DFT results

We ran DFT (r2SCAN) on the (100) surface of Ag2NiCr2S6 (space group C2/m) (ending in S over 2 S) and found that its local magnetic moment of the topmost Cr atoms is 2.48 Bohr magnetons. When a (010)-oriented orthorhombic SrNi2Fe(PO4)3 surface (space group Imma) (terminated by a half-occupied layer of O, with a half-occupied layer of SrPO2, a half-occupied layer of O and NiO2 beneath) is calculated with r²SCAN+U, the local magnetic moment of the topmost Ni atoms is 1.67 Bohr magnetons and the local magnetic moment of the topmost Fe atoms is 3.96 Bohr magnetons. When a (001)-oriented tetragonal Sr2CuFeO3S surface (space group P4/nmm) (O-terminated, with Sr beneath) is calculated with DFT (r2SCAN), the local magnetic moment of the topmost Fe atoms is 3.58 Bohr magnetons. When the (111) surface of Co2FeGa (space group Fm-3m) (ending in half a plane of Ga over Co) is calculated with DFT (r2SCAN), the local magnetic moment of the topmost Co atoms is 1.75 Bohr magnetons and the local magnetic moment of the topmost Fe atoms is 2.93 Bohr magnetons.